{"formula": "PtAl3", "sg": "Pnma", "case": "(100) surface, 6.8 Å film", "xc": "DFT-r2SCAN", "calculated band gap [eV]": 0.00}
{"formula": "ZrV₂Ru₃(1 1 0) slab", "sg": "No. 123", "case": "4.2 Å film", "xc": "DFT (LDA)", "density of states within about 0.2 eV of the Fermi level [states/eV per atom]": 0.929}
{"formula": "ScHf₄Rh₅(1 0 1) slab", "sg": "No. 123", "case": "6.3 Å film", "xc": "DFT-PBEsol", "surface energy [J/m2]": 2.33}
{"formula": "Pb₄SnZnTe₆", "sg": "No. 1", "xc": "B3PW91", "calculated widest gap near the Fermi level [eV]": 1.179, "calculated gap between filled and empty levels [eV]": 1.179}